Calculated properties

[rev-vdW-DF2] NH2/NH-terminated β-Si3N4(0001) (6.0 NH2 nm⁻², 6.0 NH nm⁻²), band of the antisymmetric Si-N stretch of NH bonded to two Si (one mode per cell) at the reacting site before the step N-H* + Hf(NEtMe)4 → N-Hf(NEtMe)3* + HNEtMe, 1.5 nm² cell (remark: not checked against measurements; less sure, as it couples to atoms that were held): IR band intensity per simulation cell (electric field along the surface normal) = 2.5 km/mol
[DFT (r2SCAN)] a-In–Ga–Zn–O with cation ratio In:Ga:Zn = 1:1:4, O atom (neighbours Ga at 1.90 Å (which has 4 O), Zn at 1.94 Å (4 O), Zn at 1.98 Å (3 O), Zn at 2.06 Å (4 O); 3.45 Å from the defect) at an O vacancy (charge 0; the missing O was bonded to 4 Zn; nearest metals Zn at 1.5 Å, Zn at 1.8 Å, Zn at 1.9 Å, Zn at 2.8 Å and Zn at 3.3 Å) (remark: such values missed their lab check; a learned potential made the glass): ¹⁷O C_Q = -1.22 MHz, quadrupole asymmetry parameter η = 0.38
[rev-vdW-DF2] the reaction CHCO* → CHC* + O* on Rh(111) precovered with 6.0 CH3C per nm², 1.01 nm² cell (remark: not checked against measurements): reaction energy relative to isolated adsorbed species, without coadsorbate interactions = 0.93 eV
[optB88-vdW//rev-vdW-DF2] reaction H2* → 2 H* on Ni/Si-terminated NiSi(111) precovered with 2.6 Si per nm², 1.16 nm² cell (remark: not checked against measurements): reaction energy relative to isolated adsorbed species, without coadsorbate interactions = -0.63 eV
[rev-vdW-DF2] HfCl4 on an initially clean (100) surface of ZrN, coverage 0.73 per nm², intact: shortest Hf_ads–N_surf bond distance = 2.08 Å
[hybrid DFT (HSE06)] quartz (silica) [P3221], Au replacing Si (Au_Si), charge +1, spin 1, about C1 symmetry, nucleus: Si with 4 O at 1.60 to 1.67 Å, 3.2 Å from the atom with the most spin, mean of 2 alike (remark: the isotropic part lacks core polarization): ²⁹Si Fermi contact term = 7.80 MHz, ²⁹Si dipolar hyperfine coupling T (A∥ = a_iso + 2T) = -0.26 MHz
[DFT (r2SCAN)] amorphous InGaZnO4 (a-InGaZnO4), Ga atom (bonded to 4 O; to 5 O without the defect; 3.55 Å from the defect) at an O vacancy holding one H (charge -1; as H on metal; the missing O was bonded to 2 Ga and 1 Zn; nearest metals Zn at 1.6 Å, Ga at 1.8 Å, Ga at 1.9 Å, Zn at 3.2 Å and In at 3.3 Å) (remark: such values missed their lab check; a learned potential made the glass; it may ionize in a larger cell; metals trap two of the electrons, and in HSE06 such forms are almost never as stable as charge +1): NQCC C_Q for Ga-71 = 24.4 MHz, quadrupole asymmetry parameter η = 0.29
[CCSD(T)//ωB97X-D3(BJ)] gas-phase EI fragmentation WO2F2 + e⁻ → [WOF2]⁺ + O + 2e⁻ (remark: not checked against measurements): thermochemical reaction threshold ΔE(0 K) = 16.30 eV